DFT results

w-AlN with a 180° domain wall on (10-10), the zigzag inversion boundary IDB*, at -2% biaxial strain across the polar axis / DFT (r2SCAN) (remark: not checked against measurements) / wall energy 267.1 mJ/m² / barrier for the whole wall to move one step 658.4 mJ/m² / change in polarization across the wall 288.5 μC/cm²
180° wall with an (010) wall plane in the polar o-phase (Pca2_1) of Hf0.5Zr0.5O2, with the tetragonal pattern kept and the polar layers in register, cations ordered in planes that alternate along c, at -2% biaxial strain across the polar axis / DFT (r2SCAN) (remark: not checked against measurements) / wall energy 420.9 mJ/m² / barrier for the whole wall to move one step (with oxygen staying in its cation tetrahedron) 24.1 mJ/m² / change in polarization across the wall (with oxygen staying in its cation tetrahedron) 117.6 μC/cm²
180° wall with an (100) wall plane in the polar o-phase (Pca2_1) of HfO2, with the tetragonal pattern kept and the polar layers in register, strained across the polar axis by +3% along a and 0% along b / DFT (r2SCAN) (remark: not checked against measurements) / wall energy 228.2 mJ/m² / barrier for the whole wall to move one step (with oxygen staying in its cation tetrahedron) 119.5 mJ/m² / change in polarization across the wall (with oxygen staying in its cation tetrahedron) 87.3 μC/cm²
the 180° domain wall on (010) in polar orthorhombic (Pca21) ZrO2, with the tetragonal pattern reversed and the polar layers in register, which is locally Pbca, at -2% biaxial strain across the polar axis / LDA on r²SCAN+rVV10 geometries (remark: not checked against measurements) / wall energy -56.7 mJ/m² / barrier for the whole wall to move one step (with oxygen staying in its cation tetrahedron) 352.0 mJ/m²